Simulation summary

Calculations on the (110) surface of Ti2CuAl (Pmmm) (9.2 Å film) with LDA yield a density of electronic states g(E) within roughly 0.2 eV on either side of the Fermi level of 1.143 states/eV per atom.
With GGA-PBEsol, we obtain for tetragonal Sb2 Sn1 Zn1(110) surface (I-42d) (4.4 Å film) an IP of 4.80 eV.
With r²SCAN, we obtain for Bi substituting for Pb in PbSn2SSe2 (P3m1) (1 in 4) a cell parameter a of 4.288 Å, a c-axis lattice parameter of 10.30 Å, a doped-site bond distance d$_{avg}$, averaged over the 6 nearest neighbours of 2.949 Å and a per-atom volume change ΔV/V$_{0}$ of -0.065 %.
Calculations on B1 TaC(110) surface (14.1 Å film) with r²SCAN yield an average nearest-neighbor distance of 2.177 Å, a height difference between the highest and lowest nuclei in the film of 12.62 Å and a separation of the closest pair of atoms of 2.090 Å.
With GGA-PBE, we obtain for orthorhombic ordered Sc$_{0.6}$In$_{0.4}$N (Immm) (remark: doubtful) a CBM effective mass of 0.47 m_0.
Calculations on a 2D slab of rhombohedral Bi1 Sb1 Se1 Te2 (R3m) (2 layers) with PBEsol+D3 (remark: doubtful) yield an IP of 4.63 eV.
Calculations on the (010) surface of rammelsbergite (NiAs2) (Pnnm) (8.6 Å film) with GGA-PBEsol yield a vacuum work function of 4.92 eV.
Calculations on Sn2Hf3GeSi2O16 (Pmm2) with MACE-MPA-0 (machine-learned potential) yield an average volume per atom of 11.1 Å³ per atom.
With GGA-PBE, we obtain for the (001) surface of rock-salt ScP (Fm-3m) (13.3 Å film) a vacuum work function of 4.40 eV.
With r²SCAN, we obtain for MnP-type FeP(100) surface (Pnma) (10.2 Å film) (remark: not the ground state) a density of electronic states g(E) within roughly 0.2 eV on either side of the Fermi level of 0.581 states/eV per atom, a spin polarization P close to the Fermi level of -50.19 % and a max. atomic spin moment m$_{s}$ of 1.871 μB.
With GGA-PBE, we obtain for the (11-20) surface of Mg2SSe (P3m1) (10.4 Å film) an electron affinity χ of 3.27 eV.
Calculations on cubic O1 Zn1 (F-43m) with PBE0@PBE yield a calculated E$_{g}$ of 3.07 eV. In experiments on it, the band gap is 3.27 eV (zinc blende).
Calculations on Au incorporated on the Al sublattice (AuAl) in B2 ScAl (Pm-3m) (1 in 16) with GGA-PBE yield a density of electronic states g(E) within roughly 0.4 eV on either side of the Fermi level of 0.583 states/eV per atom.
Calculations on hexagonal Co1 Rh1(11-20) surface (P-6m2) (8.0 Å film) with revPBE (remark: doubtful: it includes the strain energy of another functional's geometry) yield a γ$_{surf}$ of 2.34 J/m2.
Calculations on a neutral C vacancy in Zr2CN (P4/mmm) (32-atom cell, from the pure elements) with r²SCAN yield an E$_{form}$ of 1.63 eV.
With PET-OMAD-S (machine-learned potential), we obtain for the (110) surface of V2CN (P4/mmm) (8.3 Å film) a γ$_{surf}$ of 0.99 J/m2.